First-principles data

Crystal	Symmetry	Case	Theory	Change in volume [%]
Al4 Ce1 Ga2 Ir1	P4/mmm	at 1.5 GPa	DFT (r2SCAN)	-1.352
ordered Mg0.375Hg0.625S	R3m	at 1 GPa	hybrid DFT (HSE06)	-1.660
C1 Ge1 Sn8	R3m	at 0.5 GPa	DFT (r2SCAN)	-1.005
C1 Pb2 Si1	R3m	at 1.5 GPa	DFT (r2SCAN)	-2.494
C5 Si2 Ti2 W1	R3m	at 10 GPa	DFT (r2SCAN)	-4.426
Ag1 In2 Ni1	P3m1	at 8 GPa	DFT (r2SCAN)	-8.503
C6 F15 P1	R-3	at 4.5 GPa	HSE06+D3	-17.23
C1 Ge2 Si5	P3m1	at 12 GPa	DFT (r2SCAN)	-9.606
1T-VSe2	P-3m1	at 0.5 GPa	rVV10	-1.299
Ba1 La1 O6 Ti2	P4/mmm	at 10 GPa	DFT (r2SCAN)	-4.680
In1 N2 Zr3	P63/mmc	at 8 GPa	DFT (r2SCAN)	-4.192
Mg4Zn3O7	R-3m	at 4 GPa	DFT (r2SCAN)	-2.109